Simulation summary

CaMgAg (I4mm, tetragonal) was studied in DFT-HSE06 (remark: without LO-TO splitting), where its highest phonon wavenumber at q = 0 (without LO–TO splitting) equals 228 cm^-1.
Within AM05, ScZnPO (P4/nmm, tetragonal) is found to have an atomic volume of 14.2 A^3/atom.
Mg₂FeH₆ (Fm-3m, cubic) (at p = 10 GPa) was studied in DFT-PBEsol, where its Voigt-Reuss-Hill Poisson ratio ν_VRH equals 0.228, its polycrystalline longitudinal sound velocity equals 8.490 km s⁻¹, its polycrystalline transverse sound velocity equals 5.037 km s⁻¹ and its Debye temperature ΘD from the average sound velocity equals 894.2 K.
Within HSE06+D3(BJ), W₄Se₅STe₂ (P1, triclinic) is found to have a bulk elastic modulus of 70 GPa.